When CuLi5Sb2S8 in P1 is calculated with r2SCAN (remark: doubtful: it includes the strain energy of another functional's geometry), the energy of mixing from Cu3SbS4 and Li3SbS4 in the Pmn21 structure is 1.852 meV/atom.